## Zr2N (#136), in the Ti2N lattice
DFT-PBEsol results
average DOS within approximately ±0.2 eV of the Fermi level: 0.505 states/eV per atom

## Cu3CS (#38)
DFT-PBE results
average DOS within approximately ±0.2 eV of the Fermi level: 0.535 states/eV per atom

## Li4CuFeO4 (#10)
DFT-PBE results
average DOS within approximately ±0.2 eV of the Fermi level: 0.213 states/eV per atom
electron spin polarization in an energy window around E_F: -98.83 %

## AlAs (#166)
DFT-PBEsol results
average DOS within approximately ±0.2 eV of the Fermi level: 0.394 states/eV per atom
⟨v_F⟩: 7.507 10⁵ m/s

## Ag2Cu3NiSn2 (#160), pressure: 4.5 GPa
DFT (LDA) results
average DOS within approximately ±0.2 eV of the Fermi level: 0.334 states/eV per atom

## Yb2RbTlS2Se2 (R3m), -2.4% biaxial strain in the (0001) plane
DFT (r2SCAN) results
remark: doubtful
average DOS within approximately ±0.2 eV of the Fermi level: 1.450 states/eV per atom

## Pb2CuHgO4 (#123)
DFT (r2SCAN) results
average DOS within approximately ±0.2 eV of the Fermi level: 0.099 states/eV per atom

## TiCoAgAl (#99)
DFT-PBEsol results
average DOS within approximately ±0.2 eV of the Fermi level: 0.876 states/eV per atom
Voigt–Reuss–Hill shear modulus: 55.59 GPa
E_Hill: 147.8 GPa
elastic tensor component C11: 195.7 GPa
elastic tensor component C12: 117.3 GPa
elastic tensor component C13: 124.0 GPa

## rock-salt SnAs (#225), under +2.4% shear between [110] and [001]
LDA (VWN) results
remark: doubtful
average DOS within approximately ±0.2 eV of the Fermi level: 0.333 states/eV per atom

## ScNbVMo (#6), under uniaxial strain of +2.25% in the [100] direction
PW91 results
average DOS within approximately ±0.2 eV of the Fermi level: 1.306 states/eV per atom
⟨v_F⟩: 2.815 10⁵ m/s

## SrCaCu2O4 (#123), biaxially strained by -2% in the (110) plane
AM05 results
average DOS within approximately ±0.2 eV of the Fermi level: 0.184 states/eV per atom
elastic strain energy: 8.210 meV atom⁻¹
half-trace of the in-plane stress tensor (compression negative): -5.523 GPa

## Zr3Ti2N5 (#12), biaxially strained by -4.5% in the (100) plane
AM05 results
average DOS within approximately ±0.2 eV of the Fermi level: 0.365 states/eV per atom